DFT results

LAK on r2SCAN+rVV10 geometries predicts that chlorine-doped 2H-MoS2 (P63/mmc) at a doping level of 7.7×10²⁰ atoms/cm³ (2.08% S-site substitution) (bulk layered host, neutral dopants in periodic supercell geometry, lattice held at undoped r2SCAN+rVV10 values, site sym. m, w/o SOC) (remark: not checked against measurements; another form is close in energy, and other methods may prefer it) has a share of the conduction band edge on Cl of 1.1 % and a spin splitting of the conduction band edge (minority minus majority) of 0.010 eV.
HSE06 (partly with r2SCAN force constants) + T-matrix and Boltzmann transport gives Be on C's site in C in Fd-3m (charge +1, 3 unpaired electrons, no free-carrier scattering, 1e20 defects/cm³) (remark: the same calculation in r2SCAN missed its lab check on dopants that give free carriers; leaves out scattering by the defect's spin or reorientation; from a small supercell, whose images affect the defect strongly) a mean phonon-defect scattering rate from the mass change alone (4 THz) of 0.0025 ns⁻¹, a mean phonon-defect scattering rate from the mass change alone (6 THz) of 0.013 ns⁻¹, a mean phonon-defect scattering rate from the mass change alone (8 THz) of 0.042 ns⁻¹, a mean phonon-defect scattering rate from the mass change alone (12 THz) of 0.24 ns⁻¹, a mean phonon-defect scattering rate from the mass change alone (16 THz) of 1.1 ns⁻¹ and a mean phonon-defect scattering rate from the mass change alone (24 THz) of 5.4 ns⁻¹.